| Crystal | System | Method | Remark | Result |
|---|---|---|---|---|
| polar orthorhombic (Pca21) Hf0.5Zr0.5O2 | (111) film at -3% biaxial strain, one quasi-random Hf16Zr16O64 cell | HSE06 on r2SCAN+rVV10 geometries | not checked against measurements | theoretical bandgap 5.7 eV |
| exchange reaction ScCl3(g) + BH3(g) → ScHCl2(g) + BH2Cl(g) | - | collision-limit rate theory on r2SCAN-D4//ωB97X-D3(BJ) | not checked against measurements; no saddle was found, and the real rate may be far lower | decadic logarithm of an upper limit on the reaction rate constant in cm³ per molecule per second at 100 °C in the high-pressure limit -25.7; decadic logarithm of an upper limit on the reaction rate constant in cm³ per molecule per second at 200 °C in the high-pressure limit -21.9; decadic logarithm of an upper limit on the reaction rate constant in cm³ per molecule per second at 300 °C in the high-pressure limit -19.3; decadic logarithm of an upper limit on the reaction rate constant in cm³ per molecule per second at 400 °C in the high-pressure limit -17.6 |